DFT results

1. Al at the Σ11 (113)[11̄0] symmetric tilt grain boundary of fcc Cu, one segregated atom for every 0.85 nm² of boundary: RPBE (remark: the same calculation in r2SCAN missed its lab check) segregation energy from a substitutional site in bulk Cu (negative if bound) (most stable site) -0.06 eV